At the DFT (r2SCAN) level, orthorhombic SrRu2S5 (Pca2_1) shows an E_form of -1.05 eV atom⁻¹.
At the DFT (r2SCAN) level, rhombohedral Ti6MnGe (R3m) shows a theoretical density of 5.39 g/cm^3, a decomposition energy ΔE_d (compound minus competing phases) of 120 meV/atom, a cohesion energy of 4.56 eV atom⁻¹ and a density of states at the Fermi energy of 0.38 per eV per atom.
According to r2SCAN+rVV10, triclinic FeHfNS2 (P-1) has a theoretical density of 6.60 g/cm^3, a decomposition energy ΔE_d (compound minus competing phases) of 79 meV/atom and a cohesion energy of 5.74 eV atom⁻¹.
At the DFT (r2SCAN) level, monoclinic Na3Pd2AuSe4 (Cm) shows an E_form of -0.74 eV atom⁻¹.
At the DFT (r2SCAN) level, tetragonal Mn2FePt (P4/mmm) shows a theoretical density of 11.00 g/cm^3, a decomposition energy ΔE_d (compound minus competing phases) of 88 meV/atom, a cohesion energy of 4.54 eV atom⁻¹ and a density of states at the Fermi energy of 0.44 per eV per atom.
According to r2SCAN+rVV10, monoclinic CuZrSbO5 (P2_1/c) has a theoretical density of 6.19 g/cm^3, a decomposition energy ΔE_d (compound minus competing phases) of 42 meV/atom and a cohesion energy of 5.58 eV atom⁻¹.
According to r2SCAN+rVV10, rhombohedral ZnFeAl2Te6 (R-3m) has a theoretical density of 5.50 g/cm^3, a decomposition energy ΔE_d (compound minus competing phases) of 137 meV/atom, a cohesion energy of 3.19 eV atom⁻¹ and a density of states at the Fermi energy of 0.31 per eV per atom.
According to DFT (r2SCAN), monoclinic Ta5C3 (Cm) has a net spin moment of 0.00 Bohr magnetons per atom.
At the DFT (r2SCAN) level, the (010) surface of YMgCu4 (Cmmm) shows a surface energy of 1.29 J m-2.
At the hybrid DFT (HSE06) level, cubic BaReO3 (Pm-3m) shows a net spin moment of 0.00 Bohr magnetons per atom.
At the DFT (r2SCAN) level, Zn3WO6 (Pbca) shows a net spin moment of 0.00 Bohr magnetons per atom.
According to r2SCAN+rVV10, Cu2Ta2Se5 (R-3m) has an average volume per atom of 19.4 A^3/atom.